Task: estimate the DD-r2SCAN result for an Al–Cl defect pair (Al_Zr–Cl_O) in monoclinic ZrO2 (#14) (lowest-energy configuration for each charge state) (remark: not checked against measurements).
Answer: lowest eigenvalue of the elastic dipole tensor in charge state 0 (positive for lattice expansion) -5.9 eV, intermediate eigenvalue of the elastic dipole tensor in charge state 0 (positive for lattice expansion) 6.5 eV and maximum eigenvalue of the elastic dipole tensor Pij for q = 0 (positive = expansive) 14.7 eV

Task: estimate the DD-r2SCAN result for Cr at the Ga position (Cr_Ga) in GaSb (lowest-energy configuration for each charge state) (remark: not checked against measurements).
Answer: lowest principal value of the force dipole tensor at defect charge q = -1, Fermi level at the top of the valence band (positive when it dilates the crystal) -2.1 eV, second-largest principal value of the elastic dipole tensor Pij at q = -1 with the Fermi level at the valence band edge (positive sign for expansion) 2.7 eV and elastic dipole tensor, max. principal value (q = -1, EF at VBM, > 0 for expansion) 2.7 eV

Q: What does r2SCAN give for a Ru interstitial (Ru_i) in anatase (TiO2) (in the lowest-energy configuration along its migration path) (remark: not checked against measurements)?
A: The lowest principal value of the force dipole tensor at defect charge q = +2, Fermi level at the top of the valence band (positive when it dilates the crystal) is 8.2 eV, the second-largest principal value of the elastic dipole tensor Pij at q = +2 with the Fermi level at the valence band edge (positive sign for expansion) is 16.0 eV and the elastic dipole tensor, max. principal value (q = +2, EF at VBM, > 0 for expansion) is 16.1 eV.

Task: estimate the r2SCAN result for a C–Ga defect pair (C_Al–Ga_Al) in alpha-Al2O3 (#167) (lowest-energy configuration for each charge state) (remark: the supercell may bias an open shell's anisotropy; not checked against measurements).
Answer: lowest principal value of the force dipole tensor at defect charge q = +2, Fermi level at the top of the valence band (positive when it dilates the crystal) -0.6 eV, second-largest principal value of the elastic dipole tensor Pij at q = +2 with the Fermi level at the valence band edge (positive sign for expansion) 1.8 eV and elastic dipole tensor, max. principal value (q = +2, EF at VBM, > 0 for expansion) 26.7 eV

Q: What does HSE06 give for Sc on Al's site next to Ti on Al's site in wurtzite AlN (P63mc) (in its lowest form at each charge) (remark: not checked against measurements)?
A: The lowest eigenvalue of the elastic dipole tensor in charge state 0 (positive for lattice expansion) is 8.2 eV, the intermediate eigenvalue of the elastic dipole tensor in charge state 0 (positive for lattice expansion) is 18.3 eV and the maximum eigenvalue of the elastic dipole tensor Pij for q = 0 (positive = expansive) is 20.2 eV.

Q: What does HSE06 give for interstitial Ta in zinc-blende GaAs (F-43m) (in its lowest form at each charge)?
A: The lowest eigenvalue of the elastic dipole tensor in charge state 0 (positive for lattice expansion) is 3.9 eV, the intermediate eigenvalue of the elastic dipole tensor in charge state 0 (positive for lattice expansion) is 3.9 eV and the maximum eigenvalue of the elastic dipole tensor Pij for q = 0 (positive = expansive) is 8.7 eV.

Task: estimate the r2SCAN result for a Ga–Fe defect pair (Ga_Si–Fe_i) in Si (lowest-energy configuration for each charge state).
Answer: lowest eigenvalue of the elastic dipole tensor in charge state 0 (positive for lattice expansion) 3.0 eV, intermediate eigenvalue of the elastic dipole tensor in charge state 0 (positive for lattice expansion) 3.0 eV and maximum eigenvalue of the elastic dipole tensor Pij for q = 0 (positive = expansive) 4.2 eV

Task: estimate the r2SCAN result for a Zr–vacancy defect pair (Zr_Ga–Vac_Ga) in β-Ga2O3 (#12) (lowest-energy configuration for each charge state) (remark: the supercell may bias an open shell's anisotropy; not checked against measurements).
Answer: lowest eigenvalue of the elastic dipole tensor in charge state 0 (positive for lattice expansion) 1.2 eV, intermediate eigenvalue of the elastic dipole tensor in charge state 0 (positive for lattice expansion) 2.9 eV and maximum eigenvalue of the elastic dipole tensor Pij for q = 0 (positive = expansive) 11.0 eV

Task: estimate the HSE06 result for a C–Sc defect pair (C_Si–Sc_Si) in 4H-SiC (#186) (lowest-energy configuration for each charge state) (remark: not checked against measurements).
Answer: lowest principal value of the force dipole tensor at defect charge q = -1, Fermi level at the top of the valence band (positive when it dilates the crystal) -3.6 eV, second-largest principal value of the elastic dipole tensor Pij at q = -1 with the Fermi level at the valence band edge (positive sign for expansion) -2.1 eV and elastic dipole tensor, max. principal value (q = -1, EF at VBM, > 0 for expansion) 3.8 eV

Task: estimate the DD-r2SCAN result for a Mg–N defect pair (Mg_In–N_O) in cubic In2O3 (lowest-energy configuration for each charge state) (remark: the pair may not be bound; the supercell may bias an open shell's anisotropy; not checked against measurements).
Answer: lowest principal value of the force dipole tensor at defect charge q = -1, Fermi level at the top of the valence band (positive when it dilates the crystal) -1.3 eV, second-largest principal value of the elastic dipole tensor Pij at q = -1 with the Fermi level at the valence band edge (positive sign for expansion) -1.1 eV and elastic dipole tensor, max. principal value (q = -1, EF at VBM, > 0 for expansion) 0.3 eV

Q: What does r2SCAN give for a La–Ta defect pair (La_Hf–Ta_Hf) in HfO2 (#29) (lowest-energy configuration for each charge state) (remark: not checked against measurements)?
A: The lowest eigenvalue of the elastic dipole tensor in charge state 0 (positive for lattice expansion) is 12.2 eV, the intermediate eigenvalue of the elastic dipole tensor in charge state 0 (positive for lattice expansion) is 13.9 eV and the maximum eigenvalue of the elastic dipole tensor Pij for q = 0 (positive = expansive) is 21.0 eV.

Q: What does r2SCAN give for an Y–vacancy defect pair (Y_Ca–Vac_Ca) in CaF2 (#225) (lowest-energy configuration for each charge state) (remark: not checked against measurements)?
A: The lowest principal value of the force dipole tensor at defect charge q = -1, Fermi level at the top of the valence band (positive when it dilates the crystal) is 5.4 eV, the second-largest principal value of the elastic dipole tensor Pij at q = -1 with the Fermi level at the valence band edge (positive sign for expansion) is 5.5 eV and the elastic dipole tensor, max. principal value (q = -1, EF at VBM, > 0 for expansion) is 5.9 eV.

Task: estimate the PBEsol result for a Mn interstitial (Mn_i) in zinc-blende Si0.5Ge0.5 (#216) (ordered alloy, lowest-energy configuration along the migration path) (remark: not checked against measurements).
Answer: lowest eigenvalue of the elastic dipole tensor in charge state 0 (positive for lattice expansion) 0.9 eV, intermediate eigenvalue of the elastic dipole tensor in charge state 0 (positive for lattice expansion) 0.9 eV and maximum eigenvalue of the elastic dipole tensor Pij for q = 0 (positive = expansive) 2.4 eV

Task: estimate the HSE06 result for a Li–H defect pair (Li_Be–H_i) in bromellite (BeO) (lowest-energy configuration for each charge state) (remark: not checked against measurements).
Answer: lowest principal value of the force dipole tensor at defect charge q = +1, Fermi level at the top of the valence band (positive when it dilates the crystal) 6.8 eV, second-largest principal value of the elastic dipole tensor Pij at q = +1 with the Fermi level at the valence band edge (positive sign for expansion) 7.4 eV and elastic dipole tensor, max. principal value (q = +1, EF at VBM, > 0 for expansion) 16.0 eV

Task: estimate the DD-r2SCAN result for a C–Ge defect pair (C_Si–Ge_Si) in low quartz (SiO2) (lowest-energy configuration for each charge state) (remark: not checked against measurements).
Answer: lowest eigenvalue of the elastic dipole tensor in charge state 0 (positive for lattice expansion) -9.6 eV, intermediate eigenvalue of the elastic dipole tensor in charge state 0 (positive for lattice expansion) -7.1 eV and maximum eigenvalue of the elastic dipole tensor Pij for q = 0 (positive = expansive) -2.8 eV

Q: What does r2SCAN give for a N–P defect pair (N_O–P_Si) in HfSiO4 (#141) (lowest-energy configuration for each charge state) (remark: the supercell may bias an open shell's anisotropy; not checked against measurements)?
A: The lowest principal value of the force dipole tensor at defect charge q = +1, Fermi level at the top of the valence band (positive when it dilates the crystal) is -2.6 eV, the second-largest principal value of the elastic dipole tensor Pij at q = +1 with the Fermi level at the valence band edge (positive sign for expansion) is -0.1 eV and the elastic dipole tensor, max. principal value (q = +1, EF at VBM, > 0 for expansion) is 2.9 eV.

Q: What does r2SCAN give for an Y–Y defect pair (Y_Hf–Y_Zr) in ordered Hf0.5Zr0.5O2 (#7) (chemically ordered alloy, most stable configuration at every charge state) (remark: the pair may not be bound; not checked against measurements)?
A: The lowest principal value of the force dipole tensor at defect charge q = -2, Fermi level at the top of the valence band (positive when it dilates the crystal) is 13.3 eV, the second-largest principal value of the elastic dipole tensor Pij at q = -2 with the Fermi level at the valence band edge (positive sign for expansion) is 20.1 eV and the elastic dipole tensor, max. principal value (q = -2, EF at VBM, > 0 for expansion) is 26.8 eV.

Task: estimate the HSE06 result for a Mg–vacancy defect pair (Mg_Al–Vac_O) in rhombohedral perovskite AlLaO3 (lowest-energy configuration for each charge state) (remark: rough, as the host's stress is far from linear; not checked against measurements).
Answer: lowest principal value of the force dipole tensor at defect charge q = +1, Fermi level at the top of the valence band (positive when it dilates the crystal) 4.4 eV, second-largest principal value of the elastic dipole tensor Pij at q = +1 with the Fermi level at the valence band edge (positive sign for expansion) 5.5 eV and elastic dipole tensor, max. principal value (q = +1, EF at VBM, > 0 for expansion) 8.3 eV

Task: estimate the PBEsol result for a Cu–vacancy defect pair (Cu_Zn–Vac_Zn) in cubic ZnS (in the lowest-energy configuration along its migration path) (remark: the pair may not be bound; not checked against measurements).
Answer: lowest principal value of the force dipole tensor at defect charge q = -3, Fermi level at the top of the valence band (positive when it dilates the crystal) -7.0 eV, second-largest principal value of the elastic dipole tensor Pij at q = -3 with the Fermi level at the valence band edge (positive sign for expansion) -6.7 eV and elastic dipole tensor, max. principal value (q = -3, EF at VBM, > 0 for expansion) -6.6 eV

Q: What does r2SCAN give for a B–O defect pair (B_C–O_C) in cubic diamond (C) (lowest-energy configuration for each charge state)?
A: The lowest principal value of the force dipole tensor at defect charge q = +1, Fermi level at the top of the valence band (positive when it dilates the crystal) is 6.0 eV, the second-largest principal value of the elastic dipole tensor Pij at q = +1 with the Fermi level at the valence band edge (positive sign for expansion) is 9.6 eV and the elastic dipole tensor, max. principal value (q = +1, EF at VBM, > 0 for expansion) is 9.6 eV.

Task: estimate the r2SCAN result for a Be–P defect pair (Be_In–P_In) in InP (lowest-energy configuration for each charge state).
Answer: lowest principal value of the force dipole tensor at defect charge q = -1, Fermi level at the top of the valence band (positive when it dilates the crystal) -19.9 eV, second-largest principal value of the elastic dipole tensor Pij at q = -1 with the Fermi level at the valence band edge (positive sign for expansion) -18.8 eV and elastic dipole tensor, max. principal value (q = -1, EF at VBM, > 0 for expansion) -3.5 eV

Task: estimate the r2SCAN result for a S interstitial (S_i) in MgO (in the lowest-energy configuration along its migration path) (remark: a rival form or path lies close; not checked against measurements).
Answer: lowest eigenvalue of the elastic dipole tensor in charge state 0 (positive for lattice expansion) 26.3 eV, intermediate eigenvalue of the elastic dipole tensor in charge state 0 (positive for lattice expansion) 29.0 eV and maximum eigenvalue of the elastic dipole tensor Pij for q = 0 (positive = expansive) 39.5 eV

Task: estimate the DD-r2SCAN result for an Al–N defect pair (Al_Ga–N_i) in GaN (lowest-energy configuration for each charge state) (remark: not checked against measurements).
Answer: lowest principal value of the force dipole tensor at defect charge q = -1, Fermi level at the top of the valence band (positive when it dilates the crystal) 6.5 eV, second-largest principal value of the elastic dipole tensor Pij at q = -1 with the Fermi level at the valence band edge (positive sign for expansion) 10.2 eV and elastic dipole tensor, max. principal value (q = -1, EF at VBM, > 0 for expansion) 19.2 eV

Task: estimate the HSE06 result for Cr at the Sn position (Cr_Sn) in rutile SnO2 (#136) (lowest-energy configuration for each charge state) (remark: the supercell may bias an open shell's anisotropy; not checked against measurements).
Answer: lowest principal value of the force dipole tensor at defect charge q = -1, Fermi level at the top of the valence band (positive when it dilates the crystal) -7.1 eV, second-largest principal value of the elastic dipole tensor Pij at q = -1 with the Fermi level at the valence band edge (positive sign for expansion) -5.6 eV and elastic dipole tensor, max. principal value (q = -1, EF at VBM, > 0 for expansion) -3.6 eV